Computed values

[r²SCAN+rVV10] Ge(110), with one H on each top Ge atom, after adsorbing 2.2 HCl per nm², reaction HCl(g) → HCl(surface, split or whole), 1.36 nm² cell (remark: this method missed its lab check on metals; a rebuilt layer, which a real surface needn't reach): mean reaction energy (from zero up to this coverage) = -0.34 eV, mean reaction energy (from 1.5 per nm² up to this coverage) = -0.42 eV